Simulation summary

a-Ta₂O₅ with an OH site density of 4.7 sites/nm², reaction O-[C5H13O2Si]* + MoCl5 → O-MoCl4* + [C5H13O2Si]Cl at a full inhibitor layer of trimethoxy(propyl)silane (bound by Si(nPr)(OMe)3 + H* → SiC5H13O2* + CH4O; 1.6 per nm²), less one molecule per cell,, lateral cell area 1.27 nm², under 10 Pa of gas by transition-state theory on HSE06-D3(BJ)//r2SCAN+rVV10 (remark: not checked against measurements; a higher saddle may lie on the way; from a constrained structure, not a true saddle; one patch of a glass that a learned potential made; other bonds change too; the slab has a lower form; with estimated vibrations) => log10 of the site-normalized net reaction rate in s⁻¹ at 250 °C, with competing channels neglected -17.4, log10 of the site-normalized net reaction rate in s⁻¹ at 400 °C, with competing channels neglected -12.7, log10 of the site-normalized net reaction rate in s⁻¹ at 550 °C, with competing channels neglected -10.5
W(110) with a (2×1) overlayer of 0.5 ML O in threefold hollow sites, reaction [C6H6N]* + Hf(NMe2)4 → NMe2* + [C6H6N]Hf(NMe2)3 (Hf(NMe2)4 = tetrakis(dimethylamido)hafnium) at a full inhibitor layer of aniline (bound by aniline → C6H6N* + ½ H2; 3.5 per nm²), less one molecule per cell,, lateral cell area 1.70 nm², under 10 Pa of gas by transition-state theory on optB88-vdW//r2SCAN+rVV10 (remark: not checked against measurements; from a constrained structure, not a true saddle; with estimated vibrations) => base-10 logarithm of the unimolecular rate constant from the adsorbed state in s⁻¹ at 250 °C -13.2
methylated amorphous SiO2 (a model of SiOCH), with 2.8 Si-CH3 and 1.4 OH per nm², trihydrido(trimethylamine)aluminium adsorbed on a full inhibitor layer of (dimethylamino)trimethylsilane (bound by SiMe3(NMe2) + H* → SiC3H9* + C2H7N; 0.7 per nm²), 1.45 nm² cell by r2SCAN+rVV10 (remark: one patch of a glass that a learned potential made; the slab may have a lower form) => nearest-neighbor distance from the molecule's H to surface Si 3.00 Å, z(Al, precursor) − z(top heavy atom, undisturbed layer) -0.1 Å, Bader charge of the adsorbate 0.01 e
hydroxylated wurtzite ZnO(0001), with 5.6 bridging OH per nm², HfCl4 adsorbed on a full inhibitor layer of butanethiol (bound by BuSH + OH* → C4H9S* + H2O; 5.5 per nm²), 1.44 nm² cell, gas at 10 Pa by transition-state theory on r2SCAN+rVV10 (remark: not checked against measurements; the polar slab has an unscreened field; with estimated vibrations) => common logarithm of the fraction of sites occupied by the intact molecule at equilibrium at 250 °C, disregarding reactions -10.2
Si(100)-(2×1):H with one H per dimer atom, reaction MoO2(acac)2 → MoC10H14O5* + O* (MoO2(acac)2 = bis(acetylacetonato)dioxomolybdenum), lateral cell area 2.36 nm², under 10 Pa of gas by transition-state theory on rev-vdW-DF2//r2SCAN+rVV10 (remark: this method missed its lab check on sticking probabilities; other bonds change too; the product can fall back, so it assumes a further step that takes 1 s) => log10 of the site-normalized net reaction rate in s⁻¹ at 150 °C, with competing channels neglected -1.0, log10 of the site-normalized net reaction rate in s⁻¹ at 250 °C, with competing channels neglected -2.6, log10 of the site-normalized net reaction rate in s⁻¹ at 350 °C, with competing channels neglected -4.6, log10 of the site-normalized net reaction rate in s⁻¹ at 450 °C, with competing channels neglected -6.1
clean (100) face of TiN versus amorphous Si₃N₄ carrying 4.3 NH₂ and 4.3 NH groups per square nanometer, initial uptake of bis(N,N'-diisopropylacetamidinato)cobalt with no inhibitor, precursor pressure at the surface 10 Pa by transition-state theory on rev-vdW-DF2//r2SCAN+rVV10 (no better than guessing on published processes) (remark: this method missed its lab check on sticking probabilities; first steps on ideal surfaces, not a film's selectivity; one patch of a glass that a learned potential made; the slab has a lower form; this approach missed its lab check on selectivity; uptake on Si3N4 may be too high; uptake on TiN(100) may be too high) => decimal log of the ratio of uptake rates on TiN(100) and on Si₃N₄ at 150 °C 2.4, decimal log of the ratio of uptake rates on TiN(100) and on Si₃N₄ at 250 °C 3.4
a-Si₃N₄ with 4.3 F/nm² and 4.3 NH/nm², reaction N-H* + Ru(dmbd)(CO)3 → N-Ru(CO)3(dmbd·H)* (Ru(dmbd)(CO)3 = tricarbonyl(2,3-dimethylbutadiene)ruthenium), supercell area of 1.16 nm² by r2SCAN+rVV10 (remark: not checked against measurements; its edge-sharing tetrahedra may be unusually reactive; one patch of a glass that a learned potential made; the slab has a lower form) => energy change of reaction from isolated reactants to adsorbed products -0.15 eV
Cu2O(100) with 5.6 bridging OH per nm² (a model of copper's native oxide), carrying the product of O-H* + CoCp2 → O-Co(C5H5)* + CpH, reaction Co(C5H5)* + H2 → CoH* + CpH, supercell area of 1.43 nm² by rev-vdW-DF2//r2SCAN+rVV10 (remark: not checked against measurements; a spin crossing wasn't calculated; the precursor's own reaction is doubtful) => TS energy relative to separated reactants 0.25 eV
bare copper(111), HfCl4 adsorbed on a full inhibitor layer of imidazole (bound by imidazole → C3H3N2* + ½ H2; 6.1 per nm²), less one molecule per cell,, supercell area of 1.48 nm² by rev-vdW-DF2//r2SCAN+rVV10 (remark: not checked against measurements) => energy of molecular adsorption, with negative values meaning bound -0.71 eV
w-CoO(0001) with a bridging OH density of 5.7 × 10¹⁴ cm⁻² (Co native oxide model), reaction [C6H6N]* + Ru(EtCp)2 → EtCp* + [C6H6N]Ru(EtCp) (Ru(EtCp)2 = bis(ethylcyclopentadienyl)ruthenium) at a full inhibitor layer of aniline (bound by aniline + OH* → C6H6N* + H2O; 3.6 per nm²), less one molecule per cell,, supercell area of 1.40 nm² by r2SCAN+rVV10 (remark: not checked against measurements) => reaction energy from the separated reactants to the separated products 2.76 eV
bare TiN(100) surface, GaCl3 adsorbed on a full inhibitor layer of aniline (bound by aniline → C6H6N* + ½ H2; 4.5 per nm²), supercell area of 1.78 nm² by optB88-vdW//r2SCAN+rVV10 (remark: not checked against measurements; its electronic state is in doubt) => energy of molecular adsorption, with negative values meaning bound -0.94 eV
La₂O₃(0001) (hexagonal, hydroxylated, 10.0 OH/nm²), reaction O-H* + Ru(EtCp)2 → O-Ru(EtCp)* + EtCpH (Ru(EtCp)2 = bis(ethylcyclopentadienyl)ruthenium), supercell area of 1.20 nm² by ωB97M-V//r2SCAN+rVV10 (remark: r2SCAN+rVV10 missed its lab check on barriers; the slab has a lower form; the surface has many forms, and lower ones may exist) => activation barrier relative to the adsorbed state 2.84 eV, TS energy relative to separated reactants 1.81 eV
amorphous HfO2 with 6.7 OH per nm², reaction C2F3O2* + H2O → CF3COOH + OH* at a full inhibitor layer of CF3COOH (bound by CF3COOH + OH* → C2O2F3* + H2O; 4.2 per nm²), 1.19 nm² cell, gas at 10 Pa by transition-state theory on HSE06-D3(BJ)//r2SCAN+rVV10 (remark: r2SCAN+rVV10 missed its lab check on layers' densities and losses; a higher saddle may lie on the way; one patch of a glass that a learned potential made) => kB T² d ln k/dT for the reaction from the adsorbed state at 250 °C 1.63 eV, base-10 logarithm of the unimolecular rate constant from the adsorbed state in s⁻¹ at 250 °C -3.1, log10 of the reverse rate constant in s⁻¹ at 250 °C 11.7, log10 of the reactive sticking coefficient at 250 °C -9.8
bare Ru(10-10), reaction MoOCl4 → MoOCl3* + Cl*, 0.92 nm² cell, gas at 10 Pa by transition-state theory on rev-vdW-DF2//r2SCAN+rVV10 (remark: this method missed its lab check on sticking probabilities; a bond of the adsorbed molecule is much longer than in the gas; its electronic state is in doubt; other bonds change too; r2SCAN+rVV10's magnetism here may be an artefact) => kB T² d ln k/dT for the reaction from the adsorbed state at 250 °C 0.17 eV, base-10 logarithm of the unimolecular rate constant from the adsorbed state in s⁻¹ at 250 °C 11.0
4H-SiC(0001) slab with every top-layer silicon atom terminated by one OH group, reaction O-H* + Mo(PhEt)2 → O-Mo(PhEt)(PhEt·H)* (Mo(PhEt)2 = bis(ethylbenzene)molybdenum), supercell area of 0.98 nm² by HSE06-D3(BJ)//r2SCAN+rVV10 (remark: not checked against measurements; on the hexagonally stacked one of this polytype's two terraces; the path runs on past a lower product) => energy change of reaction from isolated reactants to adsorbed products 1.34 eV
model Ru native oxide: disordered RuO₂ overlayer on Ru(0001), 3.8 OH per nm², reaction RuCpEt(CO)2 → RuC7H5O2* + C2H5* (RuCpEt(CO)2 = dicarbonyl(cyclopentadienyl)(ethyl)ruthenium), lateral cell area 1.57 nm², under 10 Pa of gas by transition-state theory on optB88-vdW//r2SCAN+rVV10 (remark: r2SCAN+rVV10 missed its lab check on sticking probabilities; its electronic state is in doubt; one patch of a glass that a learned potential made) => kB T² d ln k/dT for the reaction from the adsorbed state at 250 °C 1.23 eV, base-10 logarithm of the unimolecular rate constant from the adsorbed state in s⁻¹ at 250 °C 2.6, log10 of the reverse rate constant in s⁻¹ at 250 °C -4.1, log10 of the reactive sticking coefficient at 250 °C -6.1
OH-terminated a-MoO₃ (4.1 OH/nm²) as a model for molybdenum native oxide, reaction Ru(EtCp)2 → C14H17Ru* + H* (by C-H scission; Ru(EtCp)2 = bis(ethylcyclopentadienyl)ruthenium) at a full inhibitor layer of butanethiol (bound by BuSH + OH* → C4H9S* + H2O; 4.1 per nm²), lateral cell area 1.46 nm², under 10 Pa of gas by transition-state theory on r2SCAN+rVV10 (remark: not checked against measurements; a higher saddle may lie on the way; a surface atom is drawn up, over an unknown barrier; from a constrained structure, not a true saddle; its electronic state is in doubt; one patch of a glass that a learned potential made; the product can fall back, so it assumes a further step that takes 1 s; with estimated vibrations) => log10 of the site-normalized net reaction rate in s⁻¹ at 150 °C, with competing channels neglected -21.3, log10 of the site-normalized net reaction rate in s⁻¹ at 250 °C, with competing channels neglected -19.9, log10 of the site-normalized net reaction rate in s⁻¹ at 350 °C, with competing channels neglected -18.9
2×1 reconstruction of Ge(100) saturated with one H per dimer atom, compared against amorphous SiO₂ carrying 4.1 OH per nm², initial uptake of Mo(CO)6 with no inhibitor, precursor pressure at the surface 10 Pa by transition-state theory on rev-vdW-DF2//r2SCAN+rVV10 (no better than guessing on published processes) (remark: this method missed its lab check on sticking probabilities; first steps on ideal surfaces, not a film's selectivity; one patch of a glass that a learned potential made; the slab has a lower form; this approach missed its lab check on selectivity) => log10 of the ratio of the uptake rate on H-terminated Ge to that on SiO₂ at 150 °C -4.2, log10 of the ratio of the uptake rate on H-terminated Ge to that on SiO₂ at 250 °C -3.1, log10 of the ratio of the uptake rate on H-terminated Ge to that on SiO₂ at 350 °C -2.4
a-Al₂O₃ with an OH site density of 7.2 sites/nm², reaction O-H* + MoCl5 → O-MoCl4* + HCl at a full inhibitor layer of octylphosphonic acid (bound by OctPO3H2 → OctPO3H2*; 4.5 per nm²), less one molecule per cell,, supercell area of 1.11 nm² by optB88-vdW//r2SCAN+rVV10 (remark: not checked against measurements; from a constrained structure, not a true saddle; one patch of a glass that a learned potential made; the reference layer relaxed to a lower form; the slab has a lower form; the true top may be higher) => TS energy relative to separated reactants 0.10 eV, activation barrier relative to the adsorbed state 1.37 eV, transition-state energy difference between the inhibited and uninhibited surfaces (inhibited − uninhibited, each at its best site) 1.33 eV
bare TaN(100), cubic phase, distorted, MoO2Cl2 adsorbed on a full inhibitor layer of pyridine (bound by pyridine → C5H4N* + ½ H2; 5.2 per nm²), less one molecule per cell,, supercell area of 1.54 nm² by transition-state theory on optB88-vdW//r2SCAN+rVV10 (remark: not checked against measurements; its electronic state is in doubt; the ideal slab's distortion is peculiar to this cell; with estimated vibrations) => Arrhenius activation energy for molecular desorption (400 °C) 3.24 eV, log10 of the molecular desorption rate constant in s⁻¹ at 250 °C -11.4, log10 of the molecular desorption rate constant in s⁻¹ at 400 °C -4.4, log10 of the molecular desorption rate constant in s⁻¹ at 550 °C 0.0
buckled-dimer p(2×2) phase of the clean Si₀.₅Ge₀.₅ (100) face, reaction Si3H8 → Si2H5* + SiH3*, lateral cell area 1.22 nm², under 10 Pa of gas by transition-state theory on rev-vdW-DF2//r2SCAN+rVV10 (remark: this method missed its lab check on sticking probabilities; a lower path may exist; one random arrangement of the alloy; with estimated vibrations) => base-10 logarithm of the unimolecular rate constant from the adsorbed state in s⁻¹ at 250 °C 5.8
bare cobalt(0001), reaction HfCp2Me2 → C12H15Hf* + H* (by C-H scission; HfCp2Me2 = bis(cyclopentadienyl)dimethylhafnium), supercell area of 0.84 nm² by r2SCAN+rVV10 (remark: this method missed its lab check on barriers; crowded by its periodic images) => activation barrier relative to the adsorbed state 0.35 eV, TS energy relative to separated reactants -0.98 eV
amorphous WO3 with 4.1 OH per nm² (a model of tungsten's native oxide), carrying the product of O-H* + MoCp2H2 → O-MoH2(C5H5)* + CpH, reaction MoH2(C5H5)* + H2 → MoH3(C5H5)* + H* (with that H on an atom that held the fragment), lateral cell area 1.46 nm², under 10 Pa of gas by transition-state theory on rev-vdW-DF2//r2SCAN+rVV10 (remark: not checked against measurements; a higher saddle may lie on the way; an unconfirmed saddle; its electronic state is in doubt; one patch of a glass that a learned potential made; the product can fall back, so it assumes a further step that takes 1 s) => log10 of the site-normalized net reaction rate in s⁻¹ at 150 °C, with competing channels neglected -10.4, log10 of the site-normalized net reaction rate in s⁻¹ at 250 °C, with competing channels neglected -10.4, log10 of the site-normalized net reaction rate in s⁻¹ at 350 °C, with competing channels neglected -10.4, log10 of the site-normalized net reaction rate in s⁻¹ at 450 °C, with competing channels neglected -10.4
a-Si₂N₂O (NH₂: 1.7 nm⁻², OH: 3.4 nm⁻², NH: 3.4 nm⁻²), reaction O-H* + Hf(MeCp)2Me(OMe) → O-Hf(MeCp)2(OMe)* + CH4 (Hf(MeCp)2Me(OMe) = methoxo(methyl)bis(methylcyclopentadienyl)hafnium), lateral cell area 1.18 nm², under 10 Pa of gas by transition-state theory on rev-vdW-DF2//r2SCAN+rVV10 (remark: this method missed its lab check on sticking probabilities; its edge-sharing tetrahedra may be unusually reactive; one patch of a glass that a learned potential made; the slab has a lower form; with estimated vibrations) => log10 of the site-normalized net reaction rate in s⁻¹ at 150 °C, with competing channels neglected -3.7, log10 of the site-normalized net reaction rate in s⁻¹ at 250 °C, with competing channels neglected -3.8, log10 of the site-normalized net reaction rate in s⁻¹ at 350 °C, with competing channels neglected -3.9, log10 of the site-normalized net reaction rate in s⁻¹ at 450 °C, with competing channels neglected -4.0